Calculated properties

Formula; Symmetry; Case; Functional; Result
ordered K₀.₅Na₀.₅YF₄; Pmmm; -; r2SCAN shifted to the HSE06 gap; "direct absorption edge (α = 1 μm⁻¹) 9.60 eV; computed optical absorption onset relative to Eg 0.65 eV; direct absorption edge (α = 10 μm⁻¹) 10.07 eV; absorption coefficient at 589 nm from direct transitions 0.00 per μm; limiting efficiency of a 0.5-micrometre-thick solar cell based on the direct absorption spectrum 0.0 %"
ScRh₃As₂; C2/m; -; r²SCAN; "avg. Bader vol. (Sc) 11.5 Å3; avg. Bader vol. (Rh) 17.2 Å3; avg. Bader vol. (As) 16.5 Å3"
TiWRh6; P-6m2; -; r²SCAN; "real part of the relative permittivity at 633 nm 18; imaginary part of the dielectric function at 633 nm 44"
Y₂Ni₂Sn; Immm; 119Sn Mössbauer parameters; r²SCAN; "Sn Mössbauer shift δ (w.r.t. CaSnO₃ or SnO₂) 1.55 mm/s; Sn Mössbauer ΔEQ -0.19 mm/s; tin electric field gradient (Vzz) 2.19 ×10²¹ V/m²; ηQ(Sn) 0.61"